Calculated properties

Formula & Symmetry & System & experiment & Functional & Remark & Surface energy γ [J/m2] \\
\hline
AsPtSr & P6₃/mmc & (112̄0) facet, d_slab = 4.2 Å & - & RPBE & doubtful: it includes the strain energy of another functional's geometry & 0.67 \\
NaPb & P4/mmm & (1 1 0) facet, d_slab = 11.9 Å & - & PBE & doubtful: it includes the strain energy of another functional's geometry & 0.29 \\
AsGa₆P₂Sb₃ & P31m & (101̄0) facet, d_slab = 18.7 Å & - & LDA & doubtful: it includes the strain energy of another functional's geometry & 0.52 \\
TaW & Cmmm & (0 1 0) facet, d_slab = 13.9 Å & - & r2SCAN & - & 2.93 \\
tetragonal ErLiO₂ & - & (0 0 1) facet, d_slab = 7.8 Å & - & SevenNet-l3i5+D3(BJ) (machine-learned potential) & - & 1.06 \\
Li2NbBiO6 & R-3 & (11-20) surface, 7.8 Å film & - & PBEsol & - & 1.09 \\
wurtzite InP & - & (112̄0) facet, d_slab = 4.2 Å & InP (F-43m): surface energy 0.86 J/m² (single crystal, (110) face, indentation bend fracture) & MACE-MPA-0+D3(BJ) (machine-learned potential) & - & 0.65 \\
GeN₂Zn & P3m1 & (112̄0) facet, d_slab = 9.5 Å & - & PBEsol & - & 1.21 \\